According to r²SCAN+rVV10 shifted to the HSE06 gap, C15H15F2NO3 (P-1) has a long-wavelength index of refraction of 1.70, an electronic contribution to the dielectric constant of 2.90, a refractive index n (λ = 589 nm) of 1.74, a birefringence Δn at long wavelengths of 0.342, a birefringence at 589 nm of 0.391 and a V-number of 25.
According to r²SCAN+rVV10 shifted to the HSE06 gap, Se2F (P1) has a long-wavelength index of refraction of 2.95, an electronic contribution to the dielectric constant of 8.72, a refractive index n (λ = 589 nm) of 3.22, a birefringence Δn at long wavelengths of 0.687, a birefringence at 589 nm of 0.373 and a direct absorption edge (α = 1 μm⁻¹) of 1.71 eV.
At the r²SCAN+rVV10 shifted to the HSE06 gap level, C18H10BF2N3 (P-1) shows a long-wavelength index of refraction of 2.08, an electronic contribution to the dielectric constant of 4.33, a refractive index n (λ = 589 nm) of 3.07, a birefringence Δn at long wavelengths of 0.902, a birefringence at 589 nm of 2.947 and a direct absorption edge (α = 1 μm⁻¹) of 2.02 eV.
At the r²SCAN+rVV10 shifted to the HSE06 gap level, KUBr6 (C2/m) shows a long-wavelength index of refraction of 1.91, an electronic contribution to the dielectric constant of 3.65, a refractive index n (λ = 589 nm) of 2.00, a birefringence Δn at long wavelengths of 0.028, a birefringence at 589 nm of 0.032 and a V-number of 11.
In the lab, PbO (litharge, P4/nmm) shows a refractive index of 2.665. In the lab, PbO (phase not stated) shows a size of the birefringence of 0.13. At the r²SCAN shifted to the HSE06 gap level, lead monoxide (P212121) shows a long-wavelength index of refraction of 2.46, an electronic contribution to the dielectric constant of 6.06, a refractive index n (λ = 589 nm) of 2.65, a birefringence Δn at long wavelengths of 0.034, a birefringence at 589 nm of 0.038 and a V-number of 8.8.
At the r²SCAN shifted to the HSE06 gap level, NaLi2Nb3N6 (C2/m) shows a long-wavelength index of refraction of 3.02, an electronic contribution to the dielectric constant of 9.10, a refractive index n (λ = 589 nm) of 3.65, a birefringence Δn at long wavelengths of 0.759, a birefringence at 589 nm of 1.321 and a direct absorption edge (α = 1 μm⁻¹) of 2.18 eV.
At the r²SCAN shifted to the HSE06 gap + SOC level, Tl3PbI5 (P212121) shows a long-wavelength index of refraction of 2.65, an electronic contribution to the dielectric constant of 7.00, a refractive index n (λ = 589 nm) of 3.01, a birefringence Δn at long wavelengths of 0.031, a birefringence at 589 nm of 0.064 and a direct absorption edge (α = 1 μm⁻¹) of 2.52 eV.
According to r²SCAN+rVV10 shifted to the HSE06 gap, Ba2SrBi2 (Ibam) has a long-wavelength index of refraction of 2.96, an electronic contribution to the dielectric constant of 8.74, a refractive index n (λ = 589 nm) of 3.90, a birefringence Δn at long wavelengths of 0.128, a birefringence at 589 nm of 0.952 and a direct absorption edge (α = 1 μm⁻¹) of 1.22 eV.
At the r²SCAN+rVV10 shifted to the HSE06 gap level, Ba3YSb3 (C2/c) shows a long-wavelength index of refraction of 3.24, an electronic contribution to the dielectric constant of 10.5, a refractive index n (λ = 589 nm) of 3.79, a birefringence Δn at long wavelengths of 0.261, a birefringence at 589 nm of 0.224 and a direct absorption edge (α = 1 μm⁻¹) of 1.02 eV.
According to r²SCAN+rVV10 shifted to the HSE06 gap, C6H2Br2N2O (P212121) has a long-wavelength index of refraction of 1.96, an electronic contribution to the dielectric constant of 3.86, a refractive index n (λ = 589 nm) of 2.11, a birefringence Δn at long wavelengths of 0.361, a birefringence at 589 nm of 0.508 and a V-number of 5.1.
According to r²SCAN+rVV10 shifted to the HSE06 gap, C10H8I2N2Pd (C2/c) has a long-wavelength index of refraction of 2.09, an electronic contribution to the dielectric constant of 4.35, a refractive index n (λ = 589 nm) of 2.24, a birefringence Δn at long wavelengths of 0.548, a birefringence at 589 nm of 0.667 and a direct absorption edge (α = 1 μm⁻¹) of 2.77 eV.
According to r²SCAN+U shifted to the HSE06 gap, Y2NiMnO6 (C2/m) has a long-wavelength index of refraction of 2.31, an electronic contribution to the dielectric constant of 5.34, a refractive index n (λ = 589 nm) of 2.45, a birefringence Δn at long wavelengths of 0.045, a birefringence at 589 nm of 0.047 and a V-number of 11.
According to r²SCAN+rVV10 shifted to the HSE06 gap, RbCuPaSe3 (Cmcm) has a long-wavelength index of refraction of 2.35, an electronic contribution to the dielectric constant of 5.53, a refractive index n (λ = 589 nm) of 2.54, a birefringence Δn at long wavelengths of 0.233, a birefringence at 589 nm of 0.374 and a direct absorption edge (α = 1 μm⁻¹) of 2.21 eV.
According to r²SCAN shifted to the HSE06 gap, RaTcF6 (R-3m) has a long-wavelength index of refraction of 1.60, an electronic contribution to the dielectric constant of 2.55, a refractive index n (λ = 589 nm) of 1.61, a birefringence Δn at long wavelengths of 0.017, a birefringence at 589 nm of 0.018 and a V-number of 60.
At the r²SCAN+rVV10 shifted to the HSE06 gap level, C5H5CdIN6O (P21/c) shows a long-wavelength index of refraction of 1.77, an electronic contribution to the dielectric constant of 3.14, a refractive index n (λ = 589 nm) of 1.83, a birefringence Δn at long wavelengths of 0.233, a birefringence at 589 nm of 0.272 and a V-number of 18.
According to r²SCAN shifted to the HSE06 gap, Sr2ZrGeS5 (Cmc21) has a long-wavelength index of refraction of 2.75, an electronic contribution to the dielectric constant of 7.59, a refractive index n (λ = 589 nm) of 3.28, a birefringence Δn at long wavelengths of 0.235, a birefringence at 589 nm of 0.626 and a direct absorption edge (α = 1 μm⁻¹) of 1.26 eV.